Calculated properties

O vacancy plus 2 H near the a-HfO2/a-SiO2 heterointerface, model 2, depth in a-HfO2 = 1.0 Å, relative to interface 1 by r²SCAN (remark: one site in one model; a lower structure may be missing; not checked against measurements) => E_B (positive = exothermic binding) from 2 atomic H, same charge +2 on both sides of the reaction 5.08 eV, binding energy of 2 H relative to free atoms (positive = bound), with the Fermi level at midgap of amorphous HfO2 5.08 eV
O vacancy plus 2 H near the a-SiO2/a-InGaZnO4 heterointerface, model 2, depth in a-SiO2 = 5.7 Å, relative to interface 2 by HSE (remark: one site in one model; includes a wider rearrangement of the stack; not checked against measurements) => E_B (positive = exothermic binding) from 2 atomic H, same charge +2 on both sides of the reaction 2.79 eV, E_b relative to 2 free H atoms (positive if bound), E_F at the CBM of a-InGaZnO4 5.05 eV
Si vacancy with added 2 H near the interface of SiO2 on the polar faces of 4H-SiC, depth 0.7 Å in the 4H-SiC, SiO2 on Si-face (0001), interface 1 by HISS (remark: one site in one model; the defect moves or rebonds away from this site; includes a wider rearrangement of the stack; a broken-symmetry spin state; not checked against measurements) => E_B (positive = exothermic binding) from 2 atomic H, same charge 0 on both sides of the reaction 7.70 eV
an As vacancy with added 2 H near the interface of Al2O3 on Ga-terminated GaAs(001), 1.7 Å into the GaAs from interface 1, the upper cation-terminated (001) face of GaAs against Al2O3 by HSE (remark: one site in one model; the defect moves or rebonds away from this site; not checked against measurements) => E_B (positive = exothermic binding) from 2 atomic H, same charge -2 on both sides of the reaction 5.53 eV, E_B (positive = exothermic binding) from 2 atomic H, same charge -3 on both sides of the reaction 4.67 eV